Computed values

| crystal | space group | system | method | remark | A_iso(¹⁷⁷Hf) [MHz] | axial part (A∥ − A_iso)/2 of the ¹⁷⁷Hf hyperfine tensor [MHz] |
|---|---|---|---|---|---|---|
| hafnium zirconate (HfZrO₄) | Pc | hafnium-site magnesium paired with the hydrogen interstitial (Mg(Hf)–Hᵢ), polar orthorhombic phase, Hf and Zr in alternate (001) planes, charge 0, spin 1/2, about C1 symmetry, nucleus: Hf with 7 O at 2.02 to 2.27 Å, 2.27 Å from the atom with the most spin | HSE | this charge is never the stable one; the isotropic part lacks core polarization | -15.0 | -0.62 |
| monoclinic hafnium(IV) oxide | - | hafnium-site scandium (ScHf), charge +1, spin 1, about C1 symmetry, nucleus: Hf with 7 O at 2.04 to 2.24 Å, 2.16 Å from the atom with the most spin | DD-PBE0 on HSE06 geometries | a lower, rearranged state exists; the isotropic part lacks core polarization | -8.71 | -0.39 |